Calculated properties

Q: What does r²SCAN+rVV10 give for the reaction O-H* + NiCp2 → O-Ni(C5H5)* + CpH (first ligand exchange) on monoclinic HfO<sub>2</sub>(-111) ALD starting surface with 2.3 terminal hydroxyls and 2.3 bridging hydroxyls (OH) per nm² (lateral cell area of 1.31 nm²)?
A: The zero-point energy correction to the adsorption energy before reaction is 0.03 eV.

Q: What does r²SCAN+rVV10 give for the reaction AsH2C(CH3)3(g) → AsH2* + C(CH3)3* (dissociative adsorption; AsH2 goes to the Ga atom and C(CH3)3 to the Sb atom) at two bonded surface atoms (bare Ga and bare Sb) on adsorbate-free GaSb(110) (lateral cell area of 1.58 nm²)?
A: The zero-point energy correction to the adsorption energy before reaction is 0.02 eV and the zero-point energy correction to the reaction energy from the separated reactants to the product is -0.03 eV.

Q: What does r²SCAN+rVV10 give for the reaction O-GaCl2* + H2O → O-GaCl(OH)* + HCl (co-reactant's ligand exchange; following O-H* + GaCl3 → O-GaCl2* + HCl; the grafted Ga is bonded to one O and one OH of the surface) on hydroxylated (0001) surface of wurtzite-type ZnO, bearing 5.6 bridging OH groups per square nanometre (lateral cell area of 1.08 nm²) (remark: the polar slab has an unscreened field; the reference surface relaxed to a lower form)?
A: The zero-point energy correction to the adsorption energy before reaction is 0.08 eV and the zero-point vibrational contribution to the energy of reaction, from isolated reactants to isolated products is -0.06 eV.

Q: What does r²SCAN+rVV10 give for the etch step (*Ge)2(*GeH)Ge• + PF5(g) → (*Ge)2(*GeH)GeF + PF4(g) (the dangling bond taking F from PF5) on Ge(100)-(2×1), with one H on each dimer atom (1.28 nm² cell) (remark: a state is metallic, and so sensitive to the k-mesh)?
A: The ZPE correction to the reactant adsorption energy is -0.02 eV.

Q: What does r²SCAN+rVV10 give for the etch step (*Si)2(*SiF)GeF + HF(g) → (*Si)2GeF2 + *SiHF (HF breaking the Ge-Si dimer bond; Ge in place of the reacting Si atom) on mono-F-terminated Si(100)-(2×1) (one F bonded to each dimer atom) (A = 1.18 nm² per surface cell)?
A: The zero-point correction to the adsorption energy before reaction is 0.07 eV.

Task: estimate the r²SCAN+rVV10 result for the etch step SF4(g) → F (on 1 Mg) + SF3 (on 2 Mg and 1 O), with the surface's Mg-O parted (SF4 breaking its S-F bond) on clean MgO(100) surface (1.41 nm² slab model) (remark: the adsorbed state is a chemically bound adduct; the path starts from an adduct).
Answer: ZPE correction to the reactant adsorption energy 0.01 eV

Q: What does r²SCAN+rVV10 give for the ligand transfer F* + CF3COOH → CF3COO* + HF, which hands CF3COO to a top La atom (originally bonded to 9 F) on LaF3(0001) (1.33 nm² cell)?
A: The zero-point correction to the adsorption energy before reaction is 0.03 eV and the difference in zero-point vibrational energy between the separated products and the separated reactants is -0.08 eV.

Q: What does r²SCAN+rVV10 give for the reaction N-SiCl3* + NH2 → N-SiCl2(NH2)* + Cl (ligand's substitution by a radical; following N-H* + SiCl4 → N-SiCl3* + HCl; the grafted Si is bonded to one NH of the surface) on β-Si3N4(0001) with 6.0 NH2 and 6.0 NH per nm² (1.50 nm² cell) (remark: the surface has already gained unpaired spins)?
A: The zero-point energy correction to the adsorption energy before reaction is 0.21 eV.

Q: What does r²SCAN+rVV10 give for the reaction SiH3Cl(g) → SiH3* + Cl* (dissociative adsorption) at the two atoms of one dimer (bare Si and bare Si) on otherwise H-covered 3C-SiC(001)-2×1 (1.52 nm² cell)?
A: The zero-point energy correction to the adsorption energy before reaction is 0.04 eV and the zero-point energy correction to the reaction energy from the separated reactants to the product is 0.07 eV.

Task: estimate the r²SCAN+rVV10 result for the reaction Al(CH3)3(g) → Al(CH3)2* + CH3* (dissociative adsorption; Al(CH3)2 goes to the Al rest atom and CH3 to the Al adatom) at an adatom and the nearest rest atom (bare Al and bare Al) on clean 2×2-reconstructed AlN(0001) with aluminum adatoms (lateral cell size 1.00 nm²).
Answer: zero-point energy correction to the adsorption energy before reaction -0.01 eV

Q: What does r²SCAN+rVV10 give for the reaction O-H* + ZnCl2 → O-ZnCl* + HCl (first ligand exchange) on hydroxylated β-Ga2O3(010), with 5.8 terminal OH and 5.8 bridging OH per nm² (1.37 nm² cell)?
A: The zero-point energy correction to the adsorption energy before reaction is 0.03 eV.

Task: estimate the r²SCAN+rVV10 result for the etch step SF6(g) → 6 F (each on 3 Ti) + S (on 3 Ti) (SF6 breaking its S-F bond) on clean titanium-terminated TiN(111) surface (A = 0.93 nm² per surface cell) (remark: its electronic state is in doubt; r2SCAN+rVV10's magnetism here may be an artefact).
Answer: zero-point correction to the adsorption energy before reaction -0.02 eV